DFT results

triclinic C₄H₄O₂N₂ (space group P1̄) by HSE06 → computed direct band gap 3.56 eV, computed SOC-corrected band gap 3.39 eV
monoclinic CaLa₂MoO₆ (space group P2₁/c) by r²SCAN+U → slope of E_g versus pressure -0.6 meV/GPa, computed band gap volume deformation potential 0.09 eV, computed a_V (lowest direct gap) 0.25 eV, logarithmic derivative of the magnetic moment with respect to volume 0.23, hydrostatic bulk modulus 146 GPa
orthorhombic Y₂Ni₃Si₅ (space group Ibam) by r2SCAN → elastic shear modulus 83.5 GPa, E-modulus 210 GPa, Poisson ratio 0.26, crystallographic density D_x 5.52 g/cm³, hydrostatic bulk modulus 143 GPa, elastic anisotropy index Aᵁ 0.19
Rb3TbSc2Se6 (space group C2/m) by HSE06 (remark: 4f levels left out) → computed VBM–CBM gap 2.41 eV
hexagonal Sr₃Cu₂Zn₄ (space group P6̄m2) by r2SCAN → average Bader volume of Sr 20.7 Å^3, average Bader volume of Cu 25.1 Å^3, average Bader volume of Zn 26.4 Å^3
monoclinic Ba₂SnOF₆ (space group Cc) by r²SCAN shifted to the HSE06 gap → direct-transition absorption onset at α = 1 × 10⁴ cm⁻¹ 6.56 eV, computed excess of the optical onset over the energy gap 0.43 eV, direct-transition absorption onset at α = 10 × 10⁴ cm⁻¹ 7.96 eV, direct optical absorption coefficient α at λ = 589 nm 0.00 per μm, theoretical maximum power conversion efficiency of a 0.5 μm thick solar cell from direct absorption 0.0 %
hexagonal Hf₃Rh₂IrGa₃ (space group P6̄2m) by r2SCAN → magnetization M 0.00 μ_B/atom
double perovskite Ba₂NdNbO₆ by r2SCAN → average Bader volume of Ba 23.5 Å^3, average Bader volume of Nd 16.0 Å^3, average Bader volume of Nb 8.9 Å^3, average Bader volume of O 14.5 Å^3